With PBE, we obtain for the titanium tungsten aluminum carbide TiWAlC [P6_3mc] (remark: doubtful: it includes the strain energy of another functional's geometry) an E_f of -0.51 eV/atom.
With PET-OMat-S (machine-learned potential), we obtain for Ag2CoSn intermetallic [Pm] an E_f of 0.18 eV/atom.
With PBEsol, we obtain for HfTiGe2 [Pmma] an E_f of -0.52 eV/atom.
With PBE, we obtain for AgSn intermetallic [R-3m] (remark: doubtful: it includes the strain energy of another functional's geometry) an E_f of 0.09 eV/atom.
With RPBE+D3, we obtain for a 2D slab of bismuth telluride an E_f of -0.20 eV/atom.
Calculations on Ta2Mo [Fmmm] with SevenNet-0 (machine-learned potential) yield an E_f of -0.16 eV/atom.
Calculations on a 2D slab of SnSb2Se2Te2 with LDA (remark: doubtful: it includes the strain energy of another functional's geometry) yield an E_f of -0.18 eV/atom.
With SCAN, we obtain for NiAgCu2Al2 intermetallic [P4mm] (1 + 1 superlattice) (remark: doubtful: it includes the strain energy of another functional's geometry) an E_f of -0.30 eV/atom.